DFT results

1. 4H-CSi (P6_3mc, #186), P_C-N_C associate, 4H polytype, charge +1, spin 1/2, on the hexagonal site of C and the hexagonal site of C, about C1 symmetry, nucleus: Si with 4 C at 1.87 to 1.89 Å, 2.76 Å from the atom with the most spin: r2SCAN on HSE06 geometries (remark: sensitive to the k-mesh) N↑ − N↓ in the atom's Voronoi cell 0.044 electrons
2. clean Rh(111) surface, surface Rh atom (bonded to 9 Rh, and to O of the adsorbate; 0.1 Å above the adsorbate-free surface's top heavy atom; one of 3 alike) beside intact adsorbed O2, coverage 1.01 per nm²: PBEsol ΔSCF on r2SCAN+rVV10 geometries Rh 3d5/2 core-level binding energy (CLBE, Fermi-level reference, aligned to one measured peak) 307.02 eV, Rh 3d5/2 core-level shift with respect to the substrate line -0.20 eV
3. reduced-density amorphous InGaZnO4 (ρ = 5.53 g cm⁻³), Zn atom (with a share of the trapped electrons; neighbours O at 1.84, 2.06 and 2.11 Å; nearest metal In at 2.43 Å; 3.86 Å from the defect) at an O vacancy holding one H (charge -1; as H on metal; the missing O was bonded to 3 In and 1 Ga; nearest metals Ga at 1.9 Å, In at 2.6 Å, In at 2.7 Å, In at 3.1 Å and Ga at 3.2 Å): LAK ΔSCF on r2SCAN geometries (remark: not checked against measurements; a learned potential made the glass; metals trap two of the electrons, and in HSE06 such forms are almost never as stable as charge +1; includes a lasting rearrangement of the glass; without the cell's charged background, about 0.2 eV higher per unit of positive charge) E_B(Zn 2p) − ⟨E_B(Zn 2p, defect-free film)⟩ -0.22 eV
4. P at the Ru(0001)/TiN(111) coincidence interface with N-terminated TiN, one solute atom per 1.01 nm², matched at 16:13 surface cells, rotated by 13.9°, TiN strained by 0.3% and 0.3%: r2SCAN (remark: not checked against measurements; an idealized interface, with no sites tried inside the TiN) E_seg,FS (solute, bulk Ru substitutional site to Ru fracture surface, negative if bound) -2.60 eV